Computed values

| compound | space group | case | functional | remark | a-axis phonon thermal conductivity at 300 K [W/(m·K)] | κ$_L$ along b at 300 K [W/(m·K)] | lattice thermal conductivity κ$_L$ along c* at 300 K [W/(m·K)] |
|---|---|---|---|---|---|---|---|
| β-Ga2O3 | C2/m | Bi on Ga's site, octahedral Ga site, neutral, 1e20 defects/cm³, axes b < c < a | HSE06 (partly with r2SCAN force constants) + T-matrix and Boltzmann transport | the same calculation in r2SCAN missed its lab check | 8.29 | 13.7 | 11.0 |